{"compound": "amorphous ternary oxide containing indium and zinc in a mole ratio of 1 to 2", "system": "Zn atom (bonded to 4 O; 1.99 Å from the defect) at an O vacancy (charge +2; the missing O was bonded to 2 In and 2 Zn; nearest metals Zn at 1.9 Å, In at 1.9 Å, Zn at 2.0 Å, In at 2.5 Å and Zn at 3.0 Å)", "method": "LAK on r2SCAN geometries", "remark": "such values missed their lab check; a learned potential made the glass", "quadrupole coupling C_Q of ⁶⁷Zn [MHz]": 22.0}
{"compound": "amorphous ternary oxide containing gallium and zinc in a mole ratio of 1 to 5", "system": "Zn atom (bonded to 4 O; 2.58 Å from the defect) at interstitial H (charge +1; as a hydroxyl; nearest metals Zn at 2.4 Å, Zn at 2.4 Å, Zn at 2.5 Å, Zn at 2.6 Å and Zn at 2.8 Å)", "method": "r²SCAN", "remark": "such values missed their lab check; a learned potential made the glass; includes a lasting rearrangement of the glass", "quadrupole coupling C_Q of ⁶⁷Zn [MHz]": -16.7, "field-gradient asymmetry η": 0.72}
{"compound": "amorphous ternary oxide containing gallium and zinc in a mole ratio of 1 to 2", "system": "Zn atom (bonded to 3 O and 1 H; to 4 O without the defect; 1.62 Å from the defect) at interstitial H (charge -1; as H on metal; nearest metals Zn at 1.6 Å, Zn at 1.6 Å, Ga at 3.0 Å, Zn at 3.5 Å and Zn at 3.6 Å)", "method": "HSE06 on r2SCAN geometries", "remark": "such values missed their lab check; a learned potential made the glass; usually not the lowest form at this charge; includes a lasting rearrangement of the glass", "quadrupole coupling C_Q of ⁶⁷Zn [MHz]": 34.3}
{"compound": "amorphous ternary oxide containing gallium and zinc in a mole ratio of 1 to 1", "system": "Zn atom (bonded to 3 O; to 5 O without the defect; 2.79 Å from the defect) at an O vacancy holding two H (charge +2; as one H on metal and a hydroxyl; the missing O was bonded to 2 Ga and 1 Zn; nearest metals Ga at 1.8 Å, Zn at 2.2 Å, Ga at 2.9 Å, Zn at 3.1 Å and Ga at 3.2 Å)", "method": "LAK on r2SCAN geometries", "remark": "such values missed their lab check; a learned potential made the glass", "quadrupole coupling C_Q of ⁶⁷Zn [MHz]": 55.2}
{"compound": "amorphous ternary oxide containing indium and zinc in a mole ratio of 5 to 1", "system": "Zn atom (bonded to 5 O; 3.48 Å from the defect) at an O vacancy holding two H (charge +2; as one H on metal and a hydroxyl; the missing O was bonded to 3 In; nearest metals In at 2.0 Å, In at 2.1 Å, In at 2.3 Å, Zn at 3.4 Å and In at 3.6 Å)", "method": "r²SCAN", "remark": "such values missed their lab check; a learned potential made the glass", "quadrupole coupling C_Q of ⁶⁷Zn [MHz]": -17.7, "field-gradient asymmetry η": 0.47}
{"compound": "amorphous ternary oxide containing indium and zinc in a mole ratio of 1 to 5", "system": "Zn atom (bonded to 3 O and 1 H; to 4 O without the defect; 1.74 Å from the defect) at interstitial H (charge -1; as H on metal; nearest metals Zn at 1.7 Å, Zn at 1.7 Å, Zn at 1.7 Å, Zn at 3.3 Å and Zn at 3.4 Å)", "method": "LAK on r2SCAN geometries", "remark": "such values missed their lab check; a learned potential made the glass; usually not the lowest form at this charge", "quadrupole coupling C_Q of ⁶⁷Zn [MHz]": -19.6}
{"compound": "amorphous 1:1:2 indium-gallium-zinc oxide", "system": "Zn atom (neighbours O at 1.94, 1.94 and 2.03 Å; H at 1.76 Å; nearest metal In at 3.08 Å; 1.76 Å from the defect) at an O vacancy holding two H (charge +2; as one H on metal and a hydroxyl; the missing O was bonded to 2 In and 2 Zn; nearest metals Zn at 1.9 Å, In at 2.2 Å, In at 2.5 Å, Zn at 2.6 Å and Ga at 3.3 Å)", "method": "LAK on r2SCAN geometries", "remark": "such values missed their lab check; a learned potential made the glass", "quadrupole coupling C_Q of ⁶⁷Zn [MHz]": -21.6, "field-gradient asymmetry η": 0.69}
{"compound": "amorphous 5:1:6 indium-gallium-zinc oxide", "system": "Zn atom (bonded to 5 O; 3.63 Å from the defect) at an O vacancy holding one H (charge -1; as H on metal; the missing O was bonded to 1 In, 1 Ga and 2 Zn; nearest metals Ga at 1.5 Å, Zn at 1.9 Å, In at 2.0 Å, Zn at 2.7 Å and Zn at 2.8 Å)", "method": "HSE06 on r2SCAN geometries", "remark": "such values missed their lab check; a learned potential made the glass; it may ionize in a larger cell; metals trap two of the electrons, and in HSE06 such forms are almost never as stable as charge +1; the sign means little, as η is near 1", "quadrupole coupling C_Q of ⁶⁷Zn [MHz]": 8.4}
{"compound": "amorphous In-Zn oxide (In:Zn = 1:3)", "system": "Zn atom (bonded to 4 O at 1.94 to 2.02 Å), defect-free, quenched sample 6", "method": "LAK on r2SCAN geometries", "remark": "such values missed their lab check; a learned potential made the glass", "quadrupole coupling C_Q of ⁶⁷Zn [MHz]": -13.2}
{"compound": "amorphous 2:1:3 indium-gallium-zinc oxide", "system": "Zn atom (bonded to 4 O at 1.92 to 2.18 Å), defect-free, quenched sample 4", "method": "r2SCAN with semicore states", "remark": "such values missed their lab check; a learned potential made the glass", "quadrupole coupling C_Q of ⁶⁷Zn [MHz]": -30.7}
{"compound": "amorphous 1:1:4 indium-gallium-zinc oxide", "system": "Zn atom (bonded to 4 O at 1.95 to 1.99 Å), defect-free, quenched sample 6", "method": "LAK on r2SCAN geometries", "remark": "such values missed their lab check; a learned potential made the glass", "quadrupole coupling C_Q of ⁶⁷Zn [MHz]": 13.9}
{"compound": "amorphous 1:3:6 indium-gallium-zinc oxide", "system": "Zn atom (bonded to 4 O and 1 H; to 4 O without the defect; 1.84 Å from the defect) at an O vacancy with one H 3.7 Å away (charge -1; as H on metal; the missing O was bonded to 1 Ga and 3 Zn; the metals nearest to the vacant site are Ga at 1.3 Å, Ga at 1.7 Å, Zn at 2.3 Å, Zn at 3.3 Å and Zn at 3.4 Å)", "method": "r²SCAN", "remark": "such values missed their lab check; a learned potential made the glass; metals trap two of the electrons, and in HSE06 such forms are almost never as stable as charge +1", "quadrupole coupling C_Q of ⁶⁷Zn [MHz]": 23.5, "field-gradient asymmetry η": 0.18}